Calculated properties

## RbAlH<sub>2</sub> [#62]
r²SCAN shifted to the HSE06 gap results
refractive index at 589 nm (along a): 2.02
refractive index at 589 nm (along b): 4.07
refractive index at 589 nm (along c): 2.02

## MgGa<sub>2</sub>Al [#123]
r2SCAN meta-GGA results
states at the Fermi level: 0.34 per eV per atom

## Y<sub>3</sub>AuAl<sub>3</sub> [#12]
r2SCAN meta-GGA results
formation energy: -0.64 eV/atom

## TiRuRhGa [F-43m]
r2SCAN meta-GGA results
colour CIELAB (L*): 77
colour CIELAB (a*): 3
colour CIELAB (b*): -1
colour CIELAB (C*): 3

## Zn<sub>5</sub>Ga<sub>4</sub> [#139]
r2SCAN meta-GGA results
interband ε2 (3 eV): 7.8
interband ε2 (5 eV): 1.5

## MgZrBi [P4/nmm]
r2SCAN meta-GGA results
nearest neighbours (Mg–Bi): 2.98 Å
nearest neighbours (Zr–Zr): 3.12 Å

## Th2OsI2 [R-3m]
r²SCAN+rVV10 results
field gradient Vzz (Th): -17.5 ×10²¹ V/m²
field gradient's asymmetry (Th): 0.00
quadrupole coupling size (Th): 1312 MHz
highest NQR line (Th): 394 MHz
field gradient Vzz (I): 5.69 ×10²¹ V/m²
field gradient's asymmetry (I): 0.00

## MgCoAs [#62]
r2SCAN meta-GGA results
net magnetic moment: 0.00 μB/atom